[TASK on r2SCAN geometries] Si3Ge (P-4m2) with O on 2.08% of the Si sites (7.5×10²⁰ cm⁻³), ordered alloy, periodic array of neutral dopants, site beside 2 Si and 2 Ge, at the undoped r2SCAN lattice, site symmetry mm2, no spin-orbit coupling (remark: not checked against measurements; the valence band edge is ill-defined): shift on doping of the lowest level into which the valence band edge splits = -0.276 eV, spectral weight of the lowest level into which the valence band edge splits = 25 %, shift on doping of the second-lowest level into which the valence band edge splits = -0.184 eV, spectral weight of the second-lowest level into which the valence band edge splits = 44 %, shift on doping of the third-lowest level into which the valence band edge splits = 0.559 eV, spectral weight of the third-lowest level into which the valence band edge splits = 22 %
[HISS] hexagonal lanthanum(III) oxide, Cu_La center, N↑ − N↓ equivalent to 1 μB at q = -1 and 0 μB at q = -2 (remark: it has rearranged away from the named sites; the host also self-traps holes; such values missed their lab check): vertical emission energy if radiative (hole capture at charge -2) = 1.24 eV, vertical photoionization energy (hole release from charge -1) = 5.24 eV
[RPBE//rev-vdW-DF2] the reaction HCO* → CH* + O* on Mo(110) precovered with 10.7 O per nm², 1.12 nm² cell (remark: the layer has a lower arrangement that the search missed): activation barrier from the adsorbed reactant = 0.65 eV, reverse activation barrier from the separately adsorbed products = 1.93 eV, energy of the transition state less that on the clean surface, both relative to the gas = 0.83 eV
[r²SCAN] zirconium monocarbide (Fm-3m), Mg diffusion by exchange with a vacancy, Zr-substitutional, in a pair with V_Zr, rich limits at Δμ_i = 0 or zero vacancy formation energy, whichever is reached first, without other compounds (remark: this method missed its lab check; a lower path may be missing; diffusion in real samples may be far faster): activation energy of diffusion with equilibrium vacancies (Zr-rich) = 10.89 eV, activation energy of diffusion with equilibrium vacancies (C-rich) = 9.75 eV
[transition-state theory with Eckart tunneling on PBE0-D3(BJ)//ωB97X-D3(BJ)] MoO(CH3O)3Cl + CH3OH → MoO(CH3O)4 + HCl (gas-phase protonolysis) (remark: the same calculation in ωB97M-V missed its lab check on rates): log10 of the rate constant in cm³ molecule⁻¹ s⁻¹ (100 °C, high-pressure limit) = -15.8, log10 of the rate constant in cm³ molecule⁻¹ s⁻¹ (200 °C, high-pressure limit) = -15.5, log10 of the rate constant in cm³ molecule⁻¹ s⁻¹ (300 °C, high-pressure limit) = -15.4, log10 of the rate constant in cm³ molecule⁻¹ s⁻¹ (400 °C, high-pressure limit) = -15.3
[r2SCAN+rVV10//rev-vdW-DF2] reaction Rh(EtCp)(chd)(g) + 14 H2O(g) → Rh(s) + C6H6(g) + 7 CO2(g) + 39/2 H2(g), chd: 1,3-cyclohexadiene (remark: this method missed its lab check, putting depositions too far uphill): electronic reaction energy = 8.14 eV, reaction free energy with each gas at 1 bar (200 °C) = -1.91 eV, reaction free energy with each gas at 1 bar (300 °C) = -3.27 eV, reaction free energy with each gas at 1 bar (400 °C) = -4.69 eV
[DD-PBE0 on HSE06 geometries] gallium(III) nitride, Mn_Ga-Al_Ga, q = -1, S = 5/2, approximately C1 symmetry: net spin on all the Al atoms = 0.01 electrons, net spin on all the Ga atoms = 0.11 electrons, net spin on all the Mn atoms = 4.53 electrons, net spin on all the N atoms = 0.35 electrons
[r²SCAN] amorphous GaZnO_x (Ga/Zn = 1/1), O atom (bonded to 1 Ga and 2 Zn; 3.14 Å from the defect) at interstitial H (charge +1; as a hydroxyl; nearest metals Zn at 2.4 Å, Zn at 2.4 Å, Zn at 2.6 Å, Ga at 2.7 Å and Zn at 2.7 Å) (remark: such values missed their lab check; a learned potential made the glass; includes a lasting rearrangement of the glass): quadrupole coupling C_Q of ¹⁷O = 4.14 MHz, field-gradient asymmetry η = 0.26
[r2SCAN-D4//ωB97X-D3(BJ)] gas-phase ligand exchange between TiF4 and SiCl(CH3)3 to form TiClF3 and SiF(CH3)3 (remark: not checked against measurements): activation enthalpy at 298 K (from separated reactants, singlet path) = 64.0 kJ/mol
[HISS] corundum (aluminium oxide), H_i-C_O, μ_tot(q = +3) = 0 μB, μ_tot(q = +2) = 1 μB, q = +2 in a metastable atomic configuration (remark: it has rearranged away from the named sites; one charge is never the lowest (negative U); this method missed its lab check): transition level above valence band (+3/+2) = 3.44 eV, transition level below conduction band (+3/+2) = 6.01 eV
[ωB97X-D3(BJ)] transition state of the gas-phase protolysis TiHCpCl2 + H2 → TiH2CpCl + HCl, reaction path with 2S+1 = 1: magnitude of the imaginary frequency = 79 cm-1, total Hirshfeld charge on the first reactant's atoms = 0.03 e
[B2GP-PLYP-D3(BJ)//ωB97X-D3(BJ)] gas-phase dissociative ionization e⁻ + NiH(iPr-amd) → NiH + iPr-amd⁺ (rearranged) + 2 e⁻, iPr-amd: N,N'-diisopropylacetamidinato (remark: not checked against measurements; spin-contaminated): thermochemical threshold energy at 0 K = 8.94 eV
[ωB97M-V//ωB97X-D3(BJ)] gas-phase ion-pair formation e⁻ + La(NH2)(NMe2)2 → La(NMe2)2⁺ + NH2⁻ + e⁻ (remark: not checked against measurements): thermochemical threshold energy at 0 K = 7.93 eV
[optB86b-vdW] 0°-twist heterobilayer with PtS2 above GaS shifted laterally from AbbA BcA to AbbA CaB stacking, site order bottom to top, uppercase = anion, coherently strained layers (remark: not checked against measurements; this method probably binds layers somewhat too strongly): interlayer binding energy (in AbbA BcA stacking) = 20.78 meV/Å², sliding barrier (out of AbbA BcA stacking) = 19.25 meV per unit cell, sliding barrier per area (out of AbbA BcA stacking) = 1.746 meV/Å², sliding barrier (out of AbbA CaB stacking) = 15.68 meV per unit cell
[r²SCAN] a-InGaZnO (In:Ga:Zn = 1:3:6), O atom (bonded to 3 Zn; 3.19 Å from the defect) at an O vacancy holding one H (charge -1; as H on metal; the missing O was bonded to 1 Ga and 3 Zn; nearest metals Zn at 1.9 Å, Zn at 2.0 Å, Ga at 2.1 Å, Zn at 2.7 Å and Ga at 2.8 Å) (remark: such values missed their lab check; a learned potential made the glass; metals trap two of the electrons, and in HSE06 such forms are almost never as stable as charge +1): quadrupole coupling C_Q of ¹⁷O = 3.43 MHz, field-gradient asymmetry η = 0.23
[r2SCAN + a Boltzmann size-effect model] YCoGe2 (Cmcm), (110) single crystal, in-plane transport perpendicular to [001], fully diffuse surface scattering (p = 0) (remark: not checked against measurements; its bulk resistivity comes from a calculation that missed its lab check): thin-film resistivity at 295 K (5 nm thick) = 104 μΩ cm, thin-film resistivity at 295 K (10 nm thick) = 79.8 μΩ cm, thin-film resistivity at 295 K (20 nm thick) = 67.0 μΩ cm
[HSE] ordered Mg0.75Cd0.25Te (P-43m), Si_Cd center, ordered phase of the alloy: emission width at 300 K (hole capture at charge 0) = 0.36 eV
[PBEsol on HSE06 geometries] indium gallium zinc oxide (P2/m), N_i center, Ga and Zn ordered in rows, charge 0, spin 1/2, about Cs symmetry, nucleus: O with 1 N at 1.34 Å and 2 In at 2.15 Å, 1.34 Å from the atom with the most spin (remark: the sign means little, as η is near 1): quadrupole coupling eQVzz/h of ¹⁷O = 10.4 MHz
[HSE06 on r2SCAN geometries] amorphous Ga-Zn oxide (Ga:Zn = 5:1), Ga atom (bonded to 4 O; 2.45 Å from the defect) at interstitial H (charge -1; as H on metal; nearest metals Ga at 1.5 Å, Ga at 2.5 Å, Ga at 2.8 Å, Ga at 2.9 Å and Ga at 2.9 Å) (remark: such values missed their lab check; a learned potential made the glass; usually not the lowest form at this charge; includes a lasting rearrangement of the glass): quadrupole coupling C_Q of ⁷¹Ga = -21.2 MHz
[HSE] amorphous Al2O3 with an amorphous HfO2 overlayer, O atom (bonded to 4 Hf at 2.11 to 2.53 Å; 4.5 Å from the defect's centre; 3.4 Å into the amorphous HfO2 from the other interface) at an O vacancy (charge +2; 4.1 Å into the amorphous HfO2 from the interface) in a stack (remark: one small model of the interface): intrinsic-atomic-orbital (IAO) charge of O (ground state) = -0.80 e
[HSE] aluminium nitride, V_Al-Zr_Al, charge -1, spin 1/2, about C1 symmetry, nucleus: Al with 4 N at 1.86 to 1.89 Å, 1.89 Å from the atom with the most spin (remark: the isotropic part lacks core polarization): isotropic ²⁷Al hyperfine coupling a = -25.8 MHz, axial ²⁷Al hyperfine coupling b (A∥ = a + 2b) = 1.24 MHz
[r2SCAN+rVV10] (101) surface of α-cristobalite SiO2 with 4.9 Q³ silanols per nm², reaction O-SiH2(NMe2)* + H2O → O-SiH2(OH)* + HNMe2 (co-reactant's ligand exchange; following O-H* + SiH2(NMe2)2 → O-SiH2(NMe2)* + HNMe2; the grafted Si is bonded to one O of the surface), simulation box cross-sectional area: 1.63 nm2: highest occupied level of the slab (before the step, relative to vacuum) = -6.42 eV, lowest unoccupied level of the slab (before the step, relative to vacuum) = -1.11 eV, change in the cell's outward dipole (at the transition state, from the surface before the step) = 0.20 e Å
[harmonic transition-state theory on optB88-vdW//rev-vdW-DF2] Zn(C2H5)* + WOF4* → Zn(C2H5)F* + WOF3* on W(110) (remark: the same calculation in rev-vdW-DF2 missed its lab check on barriers; an adsorbate has partly split; a lower path, on which other bonds change too, may exist; only an estimate, as no saddle converged): log10 of the backward rate constant in s⁻¹ (300 °C, per site at unit coverages) = -2.4
[r2SCAN+rVV10] HfO2:(Al,W) in the polar Pca2₁ phase, on 6.25% and 3.12% of cation sites respectively, 0 GPa, Hf29Al2WO64 quasirandom supercell, single configuration: volume per cation site = 32.78 Å³, mean polar displacement of the anions from their fluorite sites = 0.254 Å
[DD-r2SCAN] diamond cubic Si (Fd-3m), As on Si's site next to interstitial Cl, net spin 0 μB at charge +2 and 1 μB at charge +1 (remark: one charge is never the lowest (negative U); the pair isn't bound at some charges; from an extrapolated curve; such barriers missed their lab check, and real ones can be far lower): classical capture barrier from the configuration-coordinate curves (hole capture at charge +1) = 0.06 eV
[TASK] near-interface V_Si under pseudomorphic Ge on the (001) face of Si, 7.5 Å deep on the Si side of interface 1, 4 Si bonds at the site (remark: one site in one model; one charge is only metastable; the same calculation in HSE06 missed its lab check): transition level above valence band of Ge (0/-1) = -0.31 eV, transition level above valence band of Ge (-1/-2) = -0.27 eV
[r2SCAN+rVV10] slab model of the monoclinic ZrO2 (-111) surface (P21/c, free-standing, 6 cation layers), p(2×1), clean surfaces, 1 Si on Zr sites per 89 Å², dopants in the top cation layer (remark: not checked against measurements): solution energy (taking up α-cristobalite and giving off monoclinic ZrO2) = 0.861 eV per Si, change on doping in the vacuum-level step (face near the dopants minus far face) = 0.39 eV
[r2SCAN on HSE06 geometries] m-zirconium oxide, Ta_Zr-Cl_O, charge +1, spin 1/2, on the O site with 3 Zr at a mean 2.09 Å, about C1 symmetry, nucleus: Zr with 7 O at 2.05 to 2.26 Å, 3.49 Å from the atom with the most spin: net spin on the atom (in its Voronoi cell) = 0.011 electrons
[HSE] V_O near the orthorhombic HfO2(100)/amorphous SiO2 interface, 3.0 Å into orthorhombic HfO2 from interface 2, site bonded to 4 Hf (remark: one site in one model; a metastable level; this method missed its lab check): vertical level above valence band of orthorhombic HfO2 (charge 0 to -1) = 6.16 eV, relaxation energy after the vertical transition (charge 0 to -1) = 0.79 eV, vertical level above valence band of orthorhombic HfO2 (charge -1 to 0) = 4.28 eV, relaxation energy after the vertical transition (charge -1 to 0) = 1.09 eV, mass-weighted displacement ΔQ between the charge states (0/-1) = 4.7 amu^½ Å
[r2SCAN+rVV10] slab model of the monoclinic HfO2 (001) surface (P21/c, free-standing, 6 cation layers), 2×1 cell, bare faces, 1 calcium in place of hafnium and 1 oxygen vacancy per 53 Å² cell, dopants in the first cation layer from the surface (remark: not checked against measurements): mean effective coordination number of Ca = 4.0, mean bond length of Ca = 2.292 Å, mean Bader charge of Ca = 1.61 e, shortest distance from Ca to O vacancy = 2.87 Å, mean change in the bond vectors far from the dopants = 0.02 Å
[r²SCAN] cubic yttrium(III) oxide (Ia-3), H_i-Al_Y, q = +1, 6-fold coordinated Y site, host Y–O bond lengths 2.25–2.33 Å (remark: such values missed their lab check, which had only other elements): initial-state Y 3d binding-energy shift from the perfect crystal (one atom 4.1 Å from the defect's centre, the higher in value of 2 sorts there) = 0.39 eV
[rev-vdW-DF2] clean β-Mo2N (001) surface, ordered monolayer of the carboxylic acid C5H10O2 (R-COOH → RCOO* + ½ H2, R = butyl), Γ = 5.54 molecules nm⁻², 1/cell (remark: not checked against measurements; r2SCAN+rVV10's magnetism here may be an artefact): work function of the uncoated surface = 4.14 eV